Compound, Space group, Case, Theory, Remark, Result
Ta3B4, Immm, "Pd substituting for Ta (7-fold site), 1 in 15", r2SCAN, -, substitution energy E_sub 2.51 eV
Ag4Sn2Se5, No. 166, -, BLYP, doubtful: it includes the strain energy of another functional's geometry, E_form -0.13 eV per atom
Y2IrNi3, No. 166, "cobalt at the iridium position, 1 in 4", r2SCAN, -, substitution energy E_sub 1.63 eV
rock-salt CrN, No. 225, "titanium at the chromium position, 1 in 16", PBEsol, not the ground state; doubtful, net spin magnetization integrated over the cell 29.06 Bohr magnetons
Ti4Nb3, P21/m, "neutral Nb vacancy (site 2 of 3), 28-atom cell", r2SCAN, -, density of states within about 0.4 eV of the Fermi energy 1.383 states/eV per atom
LaTaN2O, No. 57, "neutral vacancy on the tantalum sublattice, 40-atom cell, from the pure elements", SevenNet-0 (machine-learned potential), -, formation energy 11.17 eV
Sc4IrNiCu2, No. 166, "platinum at the nickel position, 1 in 4", HSE12s, -, density of states within about 0.4 eV of the Fermi energy 0.535 states/eV per atom
ScCu4P2(11-20), No. 166, 5.9 Å film, HSEsol, doubtful: it includes the strain energy of another functional's geometry, surface formation energy 1.42 J/m^2
RuCo2GeSi2, P4mm, "(110) surface, 8.1 Å film", HSE06, -, total magnetic moment per atom 0.27 μ_B/atom
CaIr2Zn4, No. 139, "neutral vacancy on the iridium sublattice, 28-atom cell, from the pure elements", r2SCAN+SOC, doubtful: it includes the strain energy of another functional's geometry, formation energy 2.01 eV
Mo3W5N8, No. 12, -, HSE06, doubtful: it includes the strain energy of another functional's geometry, mixing energy relative to MoN and WN in the P63/mmc structure 2.693 meV per atom
double perovskite Ca2MnWO6, -, "neutral vacancy on the oxygen sublattice (next to 1 Ca, 1 Mn and 1 W), 40-atom cell", r2SCAN+rVV10, "not the ground state; doubtful: the cells may be in different spin or electronic states, so their differences needn't come from the stated change", calculated largest energy gap near the Fermi level 0.648 eV; calculated energy gap between occupied and unoccupied states 0.059 eV